DFT results

We ran HSEsol on CrMoP2 (P-3m1) (1 + 1 superlattice) and found that its polycrystalline shear wave velocity is 5.088 km s⁻¹ and its Debye temperature from elastic wave velocities is 716.5 K.